Simulation summary

K2Lu2Pb2F (I4/mmm) / r2SCAN / ΔEf: -1.06 eV per atom